formula; symmetry; functional; result
As4 Sn2 Sr3; P2₁/c, #14; HSE06 hybrid DFT; "calculated direct band gap 1.34 eV; calculated fundamental gap including spin–orbit effects 1.19 eV; calculated direct gap Eg,dir with spin-orbit coupling included 1.32 eV"
Ag1 Se2 Te1; I4mm, #107; r2SCAN meta-GGA; "real part ε1 of the complex permittivity for 633 nm light -0.84; absorptive part ε2 of the complex permittivity for 633 nm light 30"
Au6 Cu1 Mg5; Immm, #71; r2SCAN meta-GGA; "interband contribution to ε2 at 0.5 eV 86; interband contribution to ε2 at 0.75 eV 31; interband contribution to ε2 at 1 eV 23; interband contribution to ε2 at 1.25 eV 24; interband contribution to ε2 at 1.5 eV 25; interband contribution to ε2 at 2 eV 14"
Cd1 Cr1 S4 Sn1; Imma, #74; r2SCAN meta-GGA; net magnetic moment μ 0.34 μB per atom
Np3 Se4; I4̄3d, #220; r2SCAN meta-GGA; "plasma frequency 1.08 eV; rms Fermi velocity ⟨v_F²⟩^(1/2) 1.60 ×10⁵ m/s; ρ0 × λ 69.9 ×10⁻¹⁶ Ω m²; spin polarization of the current 100 %"
TlCuTc2O8; C2/m; r2SCAN meta-GGA; "shortest Tc–O bond length 1.72 Å; shortest Cu–O bond length 1.96 Å; shortest Tl–O bond length 2.86 Å"
YZr4Ir5; P4/mmm; r2SCAN meta-GGA; "real part ε1 of the complex permittivity for 633 nm light -1.9; absorptive part ε2 of the complex permittivity for 633 nm light 12"
O6 Ru1 Sb1 Sn1; P4₂nm, #102; r2SCAN meta-GGA; "number of electrons in occupied 5s states per Sb atom 0.8; occupied Sb 5s band center relative to the valence band maximum -10.26 eV; number of electrons in occupied 5p states per Sb atom 1.1; occupied Sb 5p band center relative to the valence band maximum -7.07 eV; number of electrons in occupied 2p states per O atom 5.0; occupied O 2p band center relative to the valence band maximum -5.08 eV"